h-BN (space group P63/mmc), Mg on B's site next to interstitial H, at the measured lattice, charge -1, spin 1/2, about Cs symmetry, nucleus: Mg with 4 N at 1.95 to 2.25 Å and 1 H at 2.07 Å, part of the defect, 2.36 Å from the atom with the most spin by HSE06 (remark: this charge is never the stable one) => C_Q(²⁵Mg) 16.4 MHz, EFG asymmetry parameter η 0.87, net unpaired spin inside the atomic Voronoi polyhedron 0.181 electrons, spin-up minus spin-down s occupation in the atom's PAW sphere 0.024 electrons, PAW-sphere p spin population of the atom 0.025 electrons, d-orbital spin population in the atom's PAW sphere 0.007 electrons
MgO (space group Fm-3m), Ti on Mg's site next to a vacancy of O, charge 0, spin 1, about C4v symmetry, nucleus: Mg with 5 O at 2.09 to 2.11 Å, 4.08 Å from the atom with the most spin by r²SCAN on HSE06 geometries => C_Q(²⁵Mg) 1.66 MHz, net unpaired spin inside the atomic Voronoi polyhedron -0.047 electrons